Simulation summary

HSE06 hybrid DFT gives orthorhombic FrBaF3 (space group Pnma, No. 62) a net spin moment of 0.00 μ_B/atom.